Computed values

MgYPd2(110) slab (space group P4/mmm), 4.8 Å thick
functional: TASK
electronic DOS in a window of about ±0.2 eV centered on the Fermi energy: 0.440 states/eV per atom